DFT results

When CeYN₂ in No. 166 is calculated with DFT-PBEsol, the net magnetic moment is 0.00 μB per atom.
When Ta₃₂Se₅S₈ in No. 44 is calculated with r2SCAN+rVV10, the density is 13.36 g/cm³, the energy above competing phases is 55 meV/atom, the cohesive energy is 7.30 eV/atom and the states at Fermi level is 0.48 per eV per atom.
When KLiGe4Si2P6 in Pm is calculated with DFT-r2SCAN, the formation energy is -0.29 eV per atom.
When Cs₂ThSe₃ in No. 11 is calculated with HSEsol, the computed least direct gap is 2.66 eV, the computed band gap with spin-orbit coupling is 2.60 eV, the density is 5.51 g/cm³ and the energy above competing phases is -40 meV/atom.
When Ca₃V₁₂O₂₉(BO₃) in No. 1 is calculated with DFT-HSE06, the formation energy is -2.58 eV per atom.
We ran DFT-r2SCAN on the (110) face of manganese orthoarsenate (Mn₃(AsO₄)₂) in No. 212 and found that its surface energy is 0.46 J/m².
When Cu₃AsSe₂S₂ in No. 5 is calculated with DFT-r2SCAN, the bulk modulus is 74 GPa.
We ran DFT-r2SCAN on the (010) MnGa surface in No. 62 and found that its surface energy is 1.01 J/m².
When Ba₁₂TiO₈(O₂)₆ in No. 81 is calculated with DFT-r2SCAN, the net magnetic moment is 0.00 μB per atom.
When Ce6Pd16Al7 in I4mm is calculated with DFT-r2SCAN, the density is 8.65 g/cm³, the energy above competing phases is 93 meV/atom, the cohesive energy is 4.73 eV/atom and the states at Fermi level is 0.65 per eV per atom.
When ZrSb2O7 in C2/c is calculated with DFT-r2SCAN, the volume is 11.9 Å³ per atom.
When KSrRh3PtBi4 in P-1 is calculated with r2SCAN+rVV10, the formation energy is -0.36 eV per atom.
When TaVSi in No. 189 is calculated with DFT-r2SCAN, the largest atomic moment is 1.16 μB, the magnetisation is 0.33 T, the size of the spin polarisation at Fermi level is 24 % and the lead of parallel spins over the best other order is 76.2 meV per magnetic atom.
We ran DFT-HSE06 on LuMgAlO4 in Pnma and found that its electronic permittivity is 3.53, its lowest optical vibration at Γ is 77 cm⁻¹ and its highest vibration at Γ, with the longitudinal shift is 837 cm⁻¹.
We ran HSE06+D3 on TlIn₃O₃(OH)₅F in No. 8 and found that its formation energy is -1.39 eV per atom.
When In₁₃Ga₁₄Sn₂P₂₇ in No. 146 is calculated with r2SCANh, the computed band gap with spin-orbit coupling is 1.38 eV, the density is 4.54 g/cm³ and the energy above competing phases is 64 meV/atom.